Simulation summary

*SiClCH2CHCH2 decomposition to *CH2CHCH2 + *SiCl over the Ni/Si-terminated (010) facet of NiSi (lattice constants b < a < c) | r²SCAN+rVV10//rev-vdW-DF2 (remark: not checked against measurements) | reaction energy at infinite separation of the adsorbed species: -0.10 eV
bare (11$\bar{2}$0)-oriented 4H-SiC, etch step CCl4(g) → CCl3 (on 1 Si) + Cl (on 1 Si), where the CCl3 is held only through its Cl, with no bond from its C to the surface (CCl4 breaking its C-Cl bond), 1.07 nm² supercell | r²SCAN+rVV10 (remark: not checked against measurements; a far lower form of the product probably exists) | ΔE$_{rxn}$ (separated reactants → product): -1.19 eV
HCOOH* → HCO* + OH* on the Rh(111) surface with 1.3 (Cp) nm⁻² preadsorbed, supercell area of 1.57 nm² | RPBE//rev-vdW-DF2 (remark: not checked against measurements) | reaction energy at infinite separation of the adsorbed species: 0.28 eV
the reaction cyclo[C(C(CH)(CH3))CHCHC(CH3)(O)CHCH]* → cyclo[C(C(CH)(CH3))CCHC(CH3)(O)CHCH]* + H* on Ru(10-11) | optB88-vdW//rev-vdW-DF2 (remark: not checked against measurements) | reaction energy at infinite separation of the adsorbed species: -0.33 eV
hydroxylated ZrO$_2$($\bar{1}$11) (monoclinic) with 2.3 terminal OH, 2.3 bridging OH and 2.3 H$_2$O per square nanometre, reaction O-H* + AlMe2(OiPr) → O-AlMe(OiPr)* + CH4 (first ligand exchange), 1.33 nm² supercell | RPBE//r²SCAN+rVV10 (remark: not checked against measurements) | E$_{rxn}$ (separated products vs. separated reactants): -2.45 eV | reaction energy from separated reactants to separated products, best site found: -2.35 eV | reaction energy from separated reactants to adsorbed products, before desorption: -2.27 eV | desorption energy of the gas-phase product: -0.18 eV
reaction TaHCp2(NH)* → TaHCp2* + NH* on N-terminated ε-TaN(10-11) | rev-vdW-DF2 (remark: this method puts whole depositions too far uphill; an adsorbate's ring lies on the surface, and has nearly left its metal) | reaction energy at infinite separation of the adsorbed species: -0.31 eV
reaction SiH3Cl* → SiH3* + Cl* on Si-terminated MnP-type RhSi(011) (axes b < a < c) precovered with 8.8 Cl per nm², supercell area of 1.58 nm² | r²SCAN+rVV10//rev-vdW-DF2 (remark: not checked against measurements) | reaction energy at infinite separation of the adsorbed species: -0.41 eV
elementary step CH$_2$N(CH$_2$)CH$_2$* + * → CH$_2$N(CH)CH$_2$* + H* on Pt(111) | RPBE//rev-vdW-DF2 (remark: not checked against measurements) | reaction energy at infinite separation of the adsorbed species: 1.04 eV
a-Si$_3$N$_4$ with 4.3 NH$_2$/nm² and 4.3 NH/nm², etch step (*N)3Si(NH2) + HF(g) → (*N)3SiF + NH3(g) (HF replacing NH2, with a neighbouring group of the surface as the proton's relay), initial coordination shell of the reacting Si: 4 N at 1.72, 1.75, 1.77 and 1.77 Å, scissile bond 1.72 Å, supercell area 1.16 nm² | HSE06-D3(BJ)//r²SCAN+rVV10 with a CCSD(T) cluster correction (remark: not checked against measurements; its edge-sharing tetrahedra may be unusually reactive; one patch of a glass that a learned potential made; one site of one small amorphous model; the surface is metastable, as it has a lower form) | energy of reaction for infinitely separated reactants and products: -1.00 eV | reaction energy from separated reactants to adsorbed products: -1.21 eV | desorption energy E$_{des}$ of the volatile product: 0.22 eV
reaction Ir(EtCp)(chd)* → Ir(EtCp)* + chd* on Ir(100), chd: 1,3-cyclohexadiene | rev-vdW-DF2 (remark: this method puts whole depositions too far uphill; an adsorbed state has a lower form, perhaps behind a barrier) | reaction energy at infinite separation of the adsorbed species: -4.24 eV
reaction Ru(CO)2* → Ru(CO)* + CO* on Ru/Si-terminated CsCl-type RuSi(110) precovered with 8.2 SiCl per nm², supercell area of 0.97 nm² | optB88-vdW//rev-vdW-DF2 (remark: this method puts whole depositions too far uphill; the surface itself rearranges; the layer rearranges into a higher form than its reference, and a lower one may exist; the layer rearranges into a lower form than its reference; the layer has a lower arrangement that the search missed; the search may have missed a lower arrangement of the layer; the layer is metastable) | reaction energy at infinite separation of the adsorbed species: -2.11 eV
clean GaN(10$\bar{1}$0) under −1.5% biaxial strain, reaction NH3(g) → NH2* + H* (dissociative adsorption; NH2 goes to the Ga atom and H to the N atom) at two bonded surface atoms (bare Ga and bare N), 1.28 nm² supercell | HSE06-D3(BJ)//r²SCAN+rVV10 (remark: not checked against measurements; a state may be no true minimum) | reaction energy ΔE, separated reactants → product: -2.03 eV
the reaction SiI* → I* + Si* on Si-terminated HfSi(210) (axes b < c < a) | r²SCAN+rVV10//rev-vdW-DF2 (remark: not checked against measurements) | reaction energy at infinite separation of the adsorbed species: -0.46 eV
the reaction TiI* → Ti* + I* on Al-terminated γ-TiAl(110) precovered with 17.5 Al per nm², 1.37 nm² cell | rev-vdW-DF2 (remark: this method puts whole depositions too far uphill) | reaction energy at infinite separation of the adsorbed species: 0.64 eV
TiO$_2$ with an amorphous structure, reaction Ti-O + HBr → Ti-Br + H-O of one molecule with one Ti-O bond, average of 2 typical bonds | rev-vdW-DF2 on r²SCAN+rVV10 geometries (remark: the same calculation in r2SCAN+rVV10 missed its lab check on reaction energies; a learned potential made the glass; the search is unsure in glasses with a metal; many such bonds gave no path; at some sites the attacked bond doesn't fully break) | ΔE$_r$ with respect to the isolated gas molecule and the empty glass host (exothermic if < 0): 1.82 eV
α-AlF$_3$ (01$\bar{1}$2) surface with one additional AlF$_3$ unit on it, ligand transfer F* + SiI(CH3)3 → I* + SiF(CH3)3, which hands I to the added Al atom (originally bonded to 5 F), 1.92 nm² supercell | RPBE//r²SCAN+rVV10 (remark: not checked against measurements; the product has a lower form) | reaction energy at infinite separation of both reactants and products: 0.51 eV | desorption energy of the volatile product: 0.22 eV
the reaction Si3H8* → SiH3SiHSiH3* + H* on Si-terminated Mo3Si(110) precovered with 3.0 CO per nm², 1.35 nm² cell | r²SCAN+rVV10//rev-vdW-DF2 (remark: not checked against measurements; it may split as it lands; an adsorbate has partly split) | reaction energy at infinite separation of the adsorbed species: -0.31 eV
InGaZnO$_4$ with an amorphous structure, reaction In-O + HF → In-F + H-O of one molecule with one In-O bond, at one typical 2.26 Å bond of the attacked InO6 unit, leaving-group O attached to 2 Zn and 2 In, its other bonds at 90°, 99° and 132° to this one | r²SCAN on r²SCAN+rVV10 geometries (remark: the same calculation in r2SCAN+rVV10 missed its lab check on reaction energies; a learned potential made the glass; other bonds change too; the search is unsure in glasses with a metal; the molecule falls apart with no barrier) | ΔE$_r$ with respect to the isolated gas molecule and the empty glass host (exothermic if < 0): 0.35 eV
amorphous GeSe, reaction Ge-Ge + HCl → Ge-Cl + H-Ge of one molecule with one Ge-Ge bond, at one 2.59 Å bond picked for a low product, with the attacked Ge bonded to 2 Se and 1 Ge, and the leaving Ge to 3 Se and 1 Ge at angles of 107°, 116° and 122° to the bond | r²SCAN+rVV10 (remark: this method missed its lab check on reaction energies; a learned potential made the glass; the molecule splits at another bond first) | ΔE$_r$ with respect to the isolated gas molecule and the empty glass host (exothermic if < 0): -0.42 eV
OH-terminated α-Al$_2$O$_3$(0001) with a bridging-OH coverage of 15.3 per nm², reaction O-AlH2(NEtMe2)* + H2O → O-AlH(OH)(NEtMe2)* + H2 (co-reactant's ligand exchange; following O-H* + AlH3(NEtMe2) → O-AlH2(NEtMe2)* + H2; the grafted Al is bonded to one O and one OH of the surface), 1.37 nm² supercell | r²SCAN+rVV10 (remark: not checked against measurements; other bonds change too) | E$_{rxn}$ (separated products vs. separated reactants): -1.35 eV | reaction energy from separated reactants to adsorbed products, before desorption: -1.43 eV | desorption energy of the gas-phase product: 0.09 eV
reaction Ni(tmeda)(C2H5)Cl* → Ni(tmeda)Cl* + C2H5* on Al-terminated NiAl(100), tmeda: tetramethylethylenediamine | r²SCAN+rVV10//rev-vdW-DF2 (remark: this method puts whole depositions too far uphill; a bond is so stretched that an adsorbate may be little more than its pieces; a pose with a barely broken bond is lower) | reaction energy at infinite separation of the adsorbed species: -2.70 eV
Al–Cl scission step Al(C5H7O2)Cl* → Al(C5H7O2)* + Cl* (C5H7O2 = acetylacetonate) on Al/Ru-terminated RuAl(110), acac: acetylacetonate | r²SCAN+rVV10//rev-vdW-DF2 (remark: this method puts whole depositions too far uphill; the slab's lower magnetic state isn't used) | reaction energy at infinite separation of the adsorbed species: 0.64 eV
dissociation of adsorbed CHOH into adsorbed COH and H on Mo/Si-terminated tetragonal MoSi$_2$(110) | RPBE//rev-vdW-DF2 (remark: not checked against measurements) | reaction energy at infinite separation of the adsorbed species: -0.43 eV
TiSi2(131) surface step SiICH3(ad) → SiCH3(ad) + I(ad) (Strukturbericht C54, Si/Ti-terminated, cell edges a < b < c) | RPBE//rev-vdW-DF2 (remark: not checked against measurements) | reaction energy at infinite separation of the adsorbed species: -1.00 eV
Si$_{28}$B$_{24}$N$_{54}$C$_8$H$_{10}$ model of amorphous SiBCN with 8 at.% hydrogen, reaction Si-C + CH3OH → Si-OCH3 + H-C of one molecule with one Si-C bond, attack on Si bonded to 2 N and 2 C, cleaving one typical 1.9 Å bond to C that carries 2 B and 2 Si, at 95°, 115° and 130° to that bond | r²SCAN on r²SCAN+rVV10 geometries (remark: the same calculation in r2SCAN+rVV10 missed its lab check on reaction energies; the glass is a bond-switching model; other bonds change too; this glass's gap and easiest reactions may be those of defects; the attacked bond doesn't fully break) | ΔE$_r$ with respect to the isolated gas molecule and the empty glass host (exothermic if < 0): 2.92 eV
the reaction CoH(PF3)4* → Co(PF3)4* + H* on Co/Si-terminated CoSi(100) precovered with 5.1 P per nm², 1.56 nm² cell | r²SCAN+rVV10//rev-vdW-DF2 (remark: this method puts whole depositions too far uphill; the surface itself rearranges; the slab's lower magnetic state isn't used) | reaction energy at infinite separation of the adsorbed species: 0.47 eV
Al–CH3CH(CH2)CH3 bond cleavage in Al(CH3CH(CH2)CH3)Cl2* to AlCl2* + CH3CH(CH2)CH3* on the Al-terminated (110) surface of D023-ZrAl3 | rev-vdW-DF2 (remark: this method puts whole depositions too far uphill) | reaction energy at infinite separation of the adsorbed species: 0.32 eV
hydrogenated amorphous silicon carbide (SiC:H) with 42% H (modelled as Si40C44H60), reaction Si-C + HCl → Si-Cl + H-C of one molecule with one Si-C bond, at one 1.88 Å bond picked for a low transition state, with the attacked Si bonded to 3 C and 1 Si, and the leaving C to 2 H and 2 Si at angles of 111°, 111° and 112° to the bond | r²SCAN on r²SCAN+rVV10 geometries (remark: the same calculation in r2SCAN+rVV10 missed its lab check on reaction energies; the glass is a bond-switching model) | ΔE$_r$ with respect to the isolated gas molecule and the empty glass host (exothermic if < 0): -0.41 eV
clean (100) surface of nickel, etch step CCl4(g) → CCl (on 4 Ni) + 3 Cl (each on 4 Ni) (CCl4 breaking its C-Cl bond), 0.96 nm² supercell | RPBE//r²SCAN+rVV10 (remark: not checked against measurements) | ΔE$_{rxn}$ (separated reactants → product): -5.81 eV
reaction Al(C2H5)2(EtCp)* → Al(C2H5)2* + (EtCp)* on Al-terminated Ni2Al3(10-11) | rev-vdW-DF2 (remark: this method puts whole depositions too far uphill; an adsorbate's ring lies on the surface, and has nearly left its metal) | reaction energy at infinite separation of the adsorbed species: -0.52 eV
elementary step Ir(CH$_2$CHCH)* → CH$_2$CHCH* + Ir* on an Al/Ir-terminated IrAl(110) slab carrying 5.9 preadsorbed Al(CH$_3$) per nm², supercell area of 1.02 nm² | optB88-vdW//rev-vdW-DF2 (remark: this method puts whole depositions too far uphill; the layer rearranges into a higher form than its reference, and a lower one may exist; an adsorbed state may be short-lived) | reaction energy at infinite separation of the adsorbed species: 0.80 eV
otherwise clean Si(001)-2×1 with rebonded SB steps, reaction SiH2CH3* → SiH2* + CH3* (decomposition of an adsorbed fragment; the group's CH3 moves to a surface Si atom that is two bonds from its site, and its Si atom bonds to a surface Si atom that is bonded to its site) at two neighbouring rebonded atoms at a step's foot (Si-SiH2CH3 and Si-H), 4.73 nm² cell | RPBE//r²SCAN+rVV10 (remark: not checked against measurements; a bare dimer is flat rather than buckled in some state; its electronic state is in doubt; the steps were kept buckled, though a level form with spins is lower in some methods) | reaction energy, E(products) − E(reactants): -0.54 eV | ΔE to the best-site product found: -0.04 eV